WIr₃ (space group Pm-3m) was studied in TM, where its density of electronic states g(E) within roughly 0.2 eV on either side of the Fermi level equals 0.692 states/eV per atom and its average band velocity magnitude at EF equals 4.588 10⁵ m/s.

Cu₃SbTe₄ (space group I-42m) was studied in DFT-PBEsol, where its mean atomic volume equals 27.2 Å^3/atom.

Within MACE-MPA-0 (machine-learned potential), Ti₄Cr₄CN₃ (space group I4mm) is found to have a speed of sound (shear waves, polycrystal) of 4.914 km s⁻¹ and an elastic Debye temperature θD of 739.8 K.

RuAl2 (space group I4/mmm) (-0.75% uniaxial strain along [110]) was studied in DFT (r2SCAN), where its mean atomic volume equals 13.7 Å^3/atom.